Computed values

Task: estimate the DFT (r2SCAN) result for In₃IrSc₃Ge₂ (space group #189).
Answer: Ir quadrupolar coupling constant C_Q (absolute value) 84.8 MHz and highest-frequency Ir NQR line 42.4 MHz

Q: What does DFT (r2SCAN) give for Pt₅IrTi₂ (space group #55)?
A: The Ir quadrupolar coupling constant C_Q (absolute value) is 108 MHz and the highest-frequency Ir NQR line is 54.1 MHz.

Task: estimate the DFT (r2SCAN) result for IrMgLa₃ (space group #2).
Answer: Ir quadrupolar coupling constant C_Q (absolute value) 537 MHz and highest-frequency Ir NQR line 299 MHz

Task: estimate the DFT (r2SCAN) result for Sn₄Ga₃AuSr₂ (space group #115).
Answer: Au quadrupolar coupling constant C_Q (absolute value) 98.4 MHz and highest-frequency Au NQR line 49.2 MHz

Task: estimate the DFT (r2SCAN) result for GaIrCa (space group #62).
Answer: Ir quadrupolar coupling constant C_Q (absolute value) 225 MHz and highest-frequency Ir NQR line 119 MHz

Task: estimate the DFT (r2SCAN) result for CuAu4Zn4 (space group I4/mmm).
Answer: Au quadrupolar coupling constant C_Q (absolute value) 57.0 MHz and highest-frequency Au NQR line 29.4 MHz

Q: What does r2SCAN+rVV10 give for Ga₂PdBa₈ (space group #12)?
A: The Ga quadrupolar coupling constant C_Q (absolute value) is 10.7 MHz and the highest-frequency Ga NQR line is 5.52 MHz.

Q: What does DFT (r2SCAN) give for Zr2AuAl (space group P4/mmm)?
A: The Au quadrupolar coupling constant C_Q (absolute value) is 181 MHz and the highest-frequency Au NQR line is 90.7 MHz.

Q: What does DFT (r2SCAN) give for IrMgP (space group #14)?
A: The Ir quadrupolar coupling constant C_Q (absolute value) is 117 MHz and the highest-frequency Ir NQR line is 65.8 MHz.

Task: estimate the DFT (r2SCAN) result for ScIr2Zn (space group P4/mmm).
Answer: Ir quadrupolar coupling constant C_Q (absolute value) 65.5 MHz and highest-frequency Ir NQR line 32.8 MHz

Task: estimate the DFT (r2SCAN) result for IrIn₆O₁₂ (space group #148).
Answer: Ir quadrupolar coupling constant C_Q (absolute value) 107 MHz and highest-frequency Ir NQR line 53.7 MHz

Task: estimate the DFT (r2SCAN) result for In₆Au₃Sr₂ (space group #189).
Answer: Au quadrupolar coupling constant C_Q (absolute value) 132 MHz and highest-frequency Au NQR line 74.0 MHz

Q: What does DFT (r2SCAN) give for ScIr3B2 (space group P6/mmm)?
A: The Ir quadrupolar coupling constant C_Q (absolute value) is 116 MHz, the highest-frequency Ir NQR line is 66.4 MHz, the boron electric field gradient (V_zz) is 0.10 ×10²¹ V/m², the B quadrupolar coupling constant C_Q (absolute value) is 0.097 MHz and the highest-frequency B NQR line is 0.048 MHz.

Q: What does DFT (r2SCAN) give for GaIr₃Zr₂ (space group #194)?
A: The Ir quadrupolar coupling constant C_Q (absolute value) is 432 MHz and the highest-frequency Ir NQR line is 222 MHz.

Q: What does DFT (r2SCAN) give for IrPd₂Te₄ (space group #12)?
A: The Ir quadrupolar coupling constant C_Q (absolute value) is 66.9 MHz and the highest-frequency Ir NQR line is 35.5 MHz.

Q: What does DFT (r2SCAN) give for SrAu4Cd2 (space group I4/mmm)?
A: The Au quadrupolar coupling constant C_Q (absolute value) is 147 MHz and the highest-frequency Au NQR line is 82.3 MHz.